Simulation summary

Sc3P2 (Pnma) by PBEsol, at 300 K with vibrations => PBEsol volume at 300 K including vibrational effects 18.45 Å³/atom